Simulation summary

With PBE+D3, we obtain for the (001) face of rocksalt BaSe (13.3 Å thick film) (remark: doubtful: it includes the strain energy of another functional's geometry) a surface energy σ of 0.4 J m⁻².